Computed values

Q: What does r2SCAN with a full core hole give for the O atom (of those within 4 Å) whose 1s level changes most at an O vacancy (charge 0) in amorphous InGaZnO4 (cooled at 270 K/ps) (remark: such values missed their lab check; a learned potential made the glass; some sites aren't minima in HSE06; some sites include a lasting rearrangement of the glass)?
A: The mean O K-edge absorption onset over 16 sites (cross-section threshold 0.25 Mb, 1 eV broadening, calibrated to the measured ZnO peak) is 531.71 eV, the minimum O K-edge absorption onset over 16 sites (cross-section threshold 0.25 Mb, 1 eV broadening, calibrated to the measured ZnO peak) is 530.94 eV, the oxygen K-edge X-ray absorption threshold, highest of 16 sites, taken where the cross section reaches 0.25 Mb with 1 eV broadening and calibration against the measured peak of ZnO is 532.40 eV, the standard deviation (1σ) of the O K-edge absorption onset over 16 sites is 0.47 eV, the site-averaged O K-edge XANES centroid (16 sites, range 528–548 eV, broadening 1 eV, aligned to the experimental ZnO peak) is 538.52 eV and the min E_centroid across 16 sites for O K-edge XAS (528–548 eV, 1 eV broadening, calibrated on the measured ZnO peak) is 538.17 eV.